{"formula": "CsRbCd2Al2Te6", "sg": "C2/c, #15", "case": "temperature: 300", "xc": "Boltzmann equation in r2SCAN", "mean lattice thermal conductivity at 300 K by the Boltzmann equation in r2SCAN [W/(m K)]": 0.31, "lattice thermal conductivity in its worst direction at 300 K by the Boltzmann equation in r2SCAN [W/(m K)]": 0.16, "ratio of the best direction's lattice thermal conductivity to the worst's at 300 K by the Boltzmann equation in r2SCAN": 2.47, "mean width of the phonons, as a share of their frequency, at 300 K by the Boltzmann equation in r2SCAN [%]": 6.01, "share of the lattice thermal conductivity that is tunnelling between modes at 300 K by the Boltzmann equation in r2SCAN [%]": 46.03}
{"formula": "La2BeGeO6", "sg": "C2, #5", "case": "temperature: 300", "xc": "Boltzmann equation in r2SCAN", "mean lattice thermal conductivity at 300 K by the Boltzmann equation in r2SCAN [W/(m K)]": 12.10, "lattice thermal conductivity in r2SCAN at 300 K in the worst direction [W/(m K)]": 4.99, "ratio of the lattice thermal conductivity in r2SCAN at 300 K in the best direction to that in the worst": 3.2, "mean width of the phonons, as a share of their frequency, in r2SCAN at 300 K [%]": 1.4, "share of the lattice thermal conductivity that is tunnelling between modes at 300 K by the Boltzmann equation in r2SCAN [%]": 2.54}
{"formula": "Ag2InAlTe4", "sg": "I-4", "case": "temperature: 300", "xc": "Boltzmann equation in r2SCAN", "mean lattice thermal conductivity at 300 K by the Boltzmann equation in r2SCAN [W/(m K)]": 1.60, "lattice thermal conductivity in its worst direction at 300 K by the Boltzmann equation in r2SCAN [W/(m K)]": 1.56, "ratio of the best direction's lattice thermal conductivity to the worst's at 300 K by the Boltzmann equation in r2SCAN": 1.04, "mean width of the phonons, as a share of their frequency, at 300 K by the Boltzmann equation in r2SCAN [%]": 3.39, "share of the lattice thermal conductivity that is tunnelling between modes at 300 K by the Boltzmann equation in r2SCAN [%]": 4.55}
{"formula": "calcium tungsten rhenium oxide Ca2WRe2O12", "sg": "C2/c, #15", "case": "temperature: 300", "xc": "Boltzmann equation in r2SCAN", "mean lattice thermal conductivity at 300 K by the Boltzmann equation in r2SCAN [W/(m K)]": 1.31, "lattice thermal conductivity in its worst direction at 300 K by the Boltzmann equation in r2SCAN [W/(m K)]": 1.19, "ratio of the best direction's lattice thermal conductivity to the worst's at 300 K by the Boltzmann equation in r2SCAN": 1.22, "mean width of the phonons, as a share of their frequency, in r2SCAN at 300 K [%]": 3.5, "share of the lattice thermal conductivity that is tunnelling between modes at 300 K by the Boltzmann equation in r2SCAN [%]": 28.45}